DFT results

Formula & System & Theory & Remark & Energy to split into adsorbed clusters of 2 and 2 atoms [eV] \\
\hline
4-atom Rh cluster on θ-TaN(0001) with a full layer of NH in the sites of the next N & putative global minimum, unreacted with the surface & DFT (PBEsol) & the same calculation in r2SCAN+rVV10 missed its lab check; rests on an intact structure that is metastable against reacting with the surface; an idealized termination & 2.72 \\